Pb3HgSTe3 (R3m)
functional: PET-OMAD-S (machine-learned potential)
lowest zone-center optical phonon frequency (negative if imaginary): 35.60 cm⁻¹